Simulation summary

When S randomly substituted for Si in NiSi [Pnma, No. 62] (3.1 per 100 lattice sites, or 6% of the Si sites) is calculated with DFT (PBEsol), the root-mean-square displacement of the atoms from their lattice sites is 0.04 Å and the largest principal strain against the perfect crystal at equal volume (in any cell, uncertain by up to 2 points) is 1.6 %.